Task: estimate the r2SCAN with spin–orbit coupling result for CrPd₅Se (P4/mmm).
Answer: orbital moments (spins along c, Cr) 0.031 μB and orbital moments (spins along a, Cr) 0.024 μB

Q: What does r2SCAN meta-GGA give for KAg₂MoCl₈ (P1̄)?
A: The Curie temperature is 84 K, the mean field temperature is 106 K, the Curie Weiss temperature is 106 K, the magnon bandwidth is 88 meV, the spin wave stiffness is 556 meV Å² and the exchange stiffness is 0.76 pJ/m.

Task: estimate the r2SCAN meta-GGA result for Ra2BiF8 (Imm2).
Answer: electrons per atom (filled shells, Bi 6s) 1.5, band centre from the valence band top (filled shells, Bi 6s) -7.93 eV, electrons per atom (filled shells, Bi 6p) 0.9, band centre from the valence band top (filled shells, Bi 6p) -4.54 eV, electrons per atom (filled shells, F 2p) 5.7 and band centre from the valence band top (filled shells, F 2p) -2.54 eV

Q: What does r2SCAN+rVV10 give for the Ru (0001)/TiC (110) (rock salt type) interface?
A: The work of separation is 4.90 J/m², the work of adhesion (at most twice the metal's surface energy) is 4.90 J/m² and the contact angle is 59 degrees.

Q: What does r2SCAN+rVV10 with HSE06 band edges give for the γ′-Cu₃Al (100)/orthorhombic PbCl₂ (001) contact (remark: this method failed a lab check: a barrier's change between two metals on one substrate)?
A: The electron barrier is 0.98 eV.

Q: What does r2SCAN+rVV10 give for Cmcm NiB(110) on Pnma Sb2Se3(100)?
A: The interface dipole is 0.42 eV.

Task: estimate the r2SCAN meta-GGA result for BaNi₃Au₂ (P6/mmm).
Answer: quadrupole coupling size (Ni) 9.94 MHz, highest NQR line (Ni) 5.00 MHz, field gradient Vzz (Au) -37.4 ×10²¹ V/m², field gradient's asymmetry (Au) 0.00, quadrupole coupling size (Au) 494 MHz and highest NQR line (Au) 247 MHz

Q: What does r2SCAN meta-GGA give for YAuGa (C2/m)?
A: The field gradient's asymmetry (Y) is 0.24, the field gradient Vzz (Au) is 23.2 ×10²¹ V/m², the field gradient's asymmetry (Au) is 0.09, the quadrupole coupling size (Au) is 306 MHz and the highest NQR line (Au) is 153 MHz.

Q: What does r2SCAN+rVV10 give for the Sn (100)/BN (110) (zinc blende structure) interface?
A: The spacing is 3.02 Å.

Q: What does r2SCAN with HSE06 band edges give for Y_Ba in Ba₃W₂O₉ (R3̄c) (Δμ at the growth limit of lowest defect ΔHf) (remark: further charges may be stable)?
A: The formation energy with Fermi level at valence band top (charge +1) is -0.84 eV, the formation energy with Fermi level at valence band top (charge 0) is 3.28 eV and the formation energy with Fermi level at valence band top (charge -1) is 7.24 eV.

Q: What does r2SCAN with HSE06 band edges give for Ta on Zr's site in monoclinic ZrO2 (P21/c) (in the growth that favours it most)?
A: The formation energy with Fermi level at valence band top (charge 0) is 0.41 eV.

Q: What does r2SCAN with HSE06 band edges give for In_W in CuInW₂O₈ (C2/c) (Δμ at the growth limit of lowest defect ΔHf) (remark: further charges may be stable)?
A: The formation energy with Fermi level at valence band top (charge -3) is 3.61 eV.